Q: What does r²SCAN give for the point defect H$_\text{i}$ in m-ZrO$_{2}$ (in the lowest form on its migration path) (remark: not checked against measurements)?
A: The lowest principal value of the elastic dipole (positive if it expands the crystal) (charge -1, Fermi level at the valence band top) is -1.4 eV, the middle principal value of the elastic dipole (positive if it expands the crystal) (charge -1, Fermi level at the valence band top) is 3.2 eV and the highest principal value of the elastic dipole (positive if it expands the crystal) (charge -1, Fermi level at the valence band top) is 8.9 eV.

Q: What does scalar-relativistic r2SCAN give for an isolated pair of neutral Cs and Hg atoms (lowest electronic state found, spin-unrestricted)?
A: The expectation value of S² (2.6 Å apart) is 0.75, the expectation value of S² (2.8 Å apart) is 0.75, the expectation value of S² (3 Å apart) is 0.75, the expectation value of S² (3.25 Å apart) is 0.75, the expectation value of S² (3.5 Å apart) is 0.75 and the expectation value of S² (3.75 Å apart) is 0.75.

Q: What does r2SCAN on rescaled PBEsol geometries give for a substrate-free layer, 1 nm thick, parallel to the (111) plane of Co (Fm-3m) (5 atomic layers) (remark: a lower magnetic state may have been missed)?
A: The density of states at the Fermi level is 0.669 states/(eV atom).

Q: What does scalar-relativistic CCSD(T) give for an isolated pair of neutral Tc and Pd atoms (lowest electronic state found, relative to the separate atoms) (remark: not checked against measurements)?
A: The interaction energy (1.5 Å apart) is 16.68 eV and the interaction energy (1.6 Å apart) is 10.18 eV.

Task: estimate the PBE0-D3(BJ)//ωB97X-D3(BJ) result for Cl atom loss from gaseous NbFCl to form NbF (remark: not checked against measurements).
Answer: bond dissociation energy at 0 K 5.05 eV

Q: What does optB86b-vdW on r2SCAN geometries give for Ru migration by the vacancy mechanism in Ta4N3 (I4/mmm) (an ordered alloy, on Ta's site, paired with a vacancy of Ta) (remark: the same calculation in r2SCAN missed its lab check)?
A: The activation energy of diffusion at a fixed vacancy concentration is 3.49 eV.

Task: estimate the rev-vdW-DF2 result for *CH$_{3}$CH$_{2}$CH$_{2}$CH$_{2}$ → *CH$_{3}$CH$_{2}$CH$_{2}$CH + *H over Ni(111) (remark: not checked against measurements).
Answer: reaction energy (each species adsorbed separately) -0.24 eV

Task: estimate the r2SCAN+rVV10//rev-vdW-DF2 result for atomic Cl coadsorbed with 7.9 preadsorbed CO per nm² on Rh(111) (1.01 nm² cell) (remark: the same calculation in rev-vdW-DF2 missed its lab check on clean surfaces; the slab's lower magnetic state isn't used).
Answer: adsorption energy (negative if bound) -3.24 eV and change in adsorption energy from the clean surface (positive if weaker) 0.58 eV

Task: estimate the HSE06 result for wurtzite GaN with 2.08% B on the cation sublattice (stress-free, one quasi-random Ga47BN48 cell) (remark: not checked against measurements).
Answer: static permittivity perpendicular to c (at fixed strain) 9.33 and static permittivity along c (at fixed strain) 10.32

Q: What does RPBE + harmonic transition-state theory on rescaled rev-vdW-DF2 geometries and vibrations give for outward diffusion of B at the Co/Si-terminated CoSi(100) surface (1.3 B atoms/nm², from its most stable site up to 2.15 Å deep to that on the surface) (remark: not checked against measurements; a host atom moved far off its site; metastable, as a structure with a displaced host atom lies lower)?
A: The log10 of the rate constant in s⁻¹ (200 °C) is 9.7, the log10 of the rate constant in s⁻¹ (300 °C) is 10.3 and the log10 of the rate constant in s⁻¹ (400 °C) is 10.7.

Q: What does ωB97M-V//ωB97X-D3(BJ) give for the gas-phase DEA channel MgBr(OH) + e⁻ → MgBr⁻ + OH (remark: not checked against measurements)?
A: The thermochemical threshold energy at 0 K is 2.94 eV.

Task: estimate the r²SCAN result for a nearest-neighbor C$_\text{O}$–Be$_\text{Ga}$ pair in beta-Ga$_{2}$O$_{3}$ (charge +3, at a 6-fold site of Ga and a 4-fold site of O, C1 but nearly Cs symmetry, local vibrational mode: the 3rd highest of 3, mainly a stretch of O-Be) (remark: its lab check passed, but had no case like this).
Answer: isotope shift of the harmonic wavenumber (¹⁸O in place of ¹⁶O at an O 1.56 Å from the defect's Be) -13.2 cm-1

Q: What does harmonic transition-state theory on rev-vdW-DF2 give for loss of one H atom from adsorbed CH$_{3}$CCH$_{2}$ to the surface, forming CH$_{3}$CCH* and H*, on Si-terminated TiSi$_{2}$ (C54) (111) (remark: this method missed its lab check on barriers)?
A: The log10 of the forward rate constant in s⁻¹ (200 °C) is 7.7, the log10 of the forward rate constant in s⁻¹ (300 °C) is 8.6, the log10 of the forward rate constant in s⁻¹ (400 °C) is 9.3 and the log10 of the backward rate constant in s⁻¹ (300 °C, per site at unit coverages) is 7.1.

Q: What does harmonic transition-state theory on RPBE//rev-vdW-DF2 give for the reaction Al(Me-amd)I2* → AlI2* + Me-amd* on Al/Co-terminated CoAl(110) (Me-amd: N,N'-dimethylacetamidinate) (remark: a bond is so stretched that an adsorbate may be little more than its pieces; close to its periodic image, so may depend on the cell's size; only an estimate, as no saddle converged; further bonds break past the saddle)?
A: The log10 of the backward rate constant in s⁻¹ (300 °C, per site at unit coverages) is -9.2.

Q: What does rev-vdW-DF2 on r2SCAN+rVV10 geometries give for the reaction Ge-S + H2O → Ge-OH + H-S of one molecule with one Ge-S bond in GeS$_{2}$ (amorphous) (mean over 3 typical bonds) (remark: the same calculation in r2SCAN+rVV10 missed its lab check on reaction energies; a learned potential made the glass)?
A: The reaction energy (from the free gas and the empty glass, negative if favourable) is 0.37 eV.

Task: estimate the HSE06 result for a nearest-neighbor F$_\text{O}$–F$_\text{O}$ pair in α-quartz SiO$_{2}$ (in its lowest form at each charge) (remark: the pair may not be bound; energies and stresses disagree on it; not checked against measurements).
Answer: relaxation volume (charge -2, Fermi level at the valence band top) -11.9 Å³ and relaxation volume (charge -2, Fermi level at the conduction band bottom) -45.5 Å³

Q: What does PBE0-D3(BJ)//ωB97X-D3(BJ) give for the gas-phase ion-pair formation e⁻ + AsH2(OtBu) → AsH2⁻ + OtBu⁺ (rearranged) + e⁻ (remark: not checked against measurements)?
A: The thermochemical threshold energy at 0 K is 7.41 eV.

Task: estimate the LDA on r2SCAN+rVV10 geometries result for an orthorhombic (Pca2_1) Hf$_{0.5}$Zr$_{0.5}$O$_{2}$(001) ferroelectric capacitor with W(110) electrodes at zero bias (8 cation planes thick, ordered alloy, bcc W strained to fit the film, abrupt single-domain model, polarization counted from cubic fluorite, with W in place of all the outermost cations and 1 O added for each outermost cation at its top interface, polarized away from the top interface) (remark: the same calculation in HSE06 missed its lab check; the film became distorted at an interface).
Answer: electron barrier (interface that the polarization points away from) 1.95 eV, electron barrier (interface that the polarization points toward) 1.66 eV, hole barrier (interface that the polarization points away from) 2.08 eV and hole barrier (interface that the polarization points toward) 2.36 eV

Task: estimate the ωB97M-V//ωB97X-D3(BJ) result for the gas-phase dissociation GeH(GeH3)⁻ → GeH + GeH3⁻ (remark: not checked against measurements).
Answer: dissociation energy at 0 K 2.19 eV

Q: What does HSE06 on r2SCAN geometries give for an O atom (bonded to 2 In and 2 Zn at 1.93 to 2.35 Å) in amorphous In-Ga-Zn-O (In:Ga:Zn = 3:1:2) (defect-free, quenched sample 6) (remark: such values missed their lab check; a learned potential made the glass)?
A: The quadrupole coupling C_Q of ¹⁷O is -1.79 MHz.

Q: What does r2SCAN-D4/SMD//B3LYP-D4 with no outer waters give for [Ba(H$_{2}$O)$_{9}$]²⁺ + HPO$_{4}$²⁻ = [Ba(HPO$_{4}$)(H$_{2}$O)$_{8}$] + H$_{2}$O (aqueous) (ligand, in any protonation state: phosphate) (remark: the same calculation in ωB97M-V/SMD missed its lab check; the method's mean absolute error on like measurements is 8.8 log units)?
A: The log10 of the binding constant at 25 °C is 7.9.

Task: estimate the TASK result for hydrogen interstitial close to the amorphous ZrO$_{2}$/amorphous Al$_{2}$O$_{3}$ interface (3.3 Å into the amorphous ZrO2 from interface 1, bonded to 1 O at charge +1, bonded to 2 Zr at charge -1) (remark: one site in one model; shallow levels aren't counted).
Answer: stable charge with the Fermi level at the VBM of amorphous ZrO2 1 e and stable charge with the Fermi level at the CBM of amorphous ZrO2 -1 e

Task: estimate the rev-vdW-DF2 result for the (112) Al$_{2}$Cu surface (I4/mcm) (outer planes as cut: Al/Al2Cu2/Al/Al at depths of 0.0/0.7/1.3/2.1 Å, axes: 6.0 × 6.0 × 4.9 Å) (remark: not checked against measurements).
Answer: work function 4.44 eV

Q: What does r2SCAN+rVV10 give for the reaction Al* + 3 HCl(g) + 2 CO(g) → Al vacancy holding 3 H + AlCl3(CO)2(g) at a top Al atom (originally bonded to 3 O) on adsorbate-free α-Al$_{2}$O$_{3}$(0001) (1.37 nm² cell) (remark: not checked against measurements; the last uptake includes an O atom's return to its site)?
A: The overall reaction energy per atom removed is -2.35 eV.

Q: What does r2SCAN-D4//ωB97X-D3(BJ) give for the gas-phase dissociative electron attachment e⁻ + TiF2(OH)2 → TiF(OH)2⁻ + F (remark: not checked against measurements)?
A: The thermochemical threshold energy at 0 K is 5.69 eV.

Q: What does HSE06 give for the point defect Au$_\text{Hf}$ in monoclinic HfO$_{2}$ (P2$_{1}$/c) (net spin 1 μB at charge -2 and 0 μB at charge -3) (remark: it has rearranged away from the named sites; the carrier changes its orbital on the way; one vibration describes it poorly; the host also self-traps holes; from an extrapolated curve; such barriers missed their lab check, and real ones can be far lower)?
A: The classical capture barrier from the configuration-coordinate curves (hole capture at charge -3) is 0.14 eV.

Task: estimate the ωB97M-V//ωB97X-D3(BJ) result for the dissociation of Co(CO)(NO)(PF$_{3}$)⁺ into Co(CO)(PF$_{3}$)⁺ and NO in the gas phase (remark: not checked against measurements; spin-contaminated).
Answer: dissociation energy at 0 K 0.94 eV

Task: estimate the ωB97M-V/SMD//B3LYP-D4 with no outer waters result for [MoCl$_{5}$(H$_{2}$O)]- in aqueous media (octahedral, triplet).
Answer: lowest Wiberg bond order from Mo to Cl 0.70, highest Wiberg bond order from Mo to Cl 0.71 and Wiberg bond order from Mo to water 0.27

Q: What does binary-encounter-Bethe (BEB) theory on Hartree-Fock orbitals with an ωB97M-V threshold give for gaseous Sb(OH)3 (name: trihydroxoantimony) (remark: not checked against measurements)?
A: The total electron-impact ionization cross section at 100 eV is 8.68 Å², the total electron-impact ionization cross section at 200 eV is 7.27 Å², the total electron-impact ionization cross section at 500 eV is 4.45 Å² and the total electron-impact ionization cross section at 1000 eV is 2.74 Å².

Q: What does HSE06 on r2SCAN geometries give for the intrinsic-type stacking fault on the (111) plane of AlSb (F-43m) (under 2% tensile biaxial strain in the plane) (remark: not checked against measurements)?
A: The fault energy is 37.1 mJ/m².

Task: estimate the r2SCAN+rVV10 with HSE06 band edges result for the point defect H$_\text{Se}$ in alpha-GeSe (with the pure elements as reservoirs) (remark: not checked against measurements).
Answer: formation energy with Fermi level in mid gap 2.33 eV and most stable charge with Fermi level in mid gap 1 e

Task: estimate the r²SCAN result for a stack of monoclinic HfO2(010) between TiN(001) electrodes with 7.5 more O per nm² (interface 2) (remark: one small model of the interface; the same calculation in HSE06 failed its lab check).
Answer: electron barrier from the Fermi level to the oxide's CBM 1.93 eV